Simulation summary

According to r2SCAN, the Ti-Pt-Bi compound Ti4PtBi2 in #140 has a V/N of 20.6 Å^3/atom.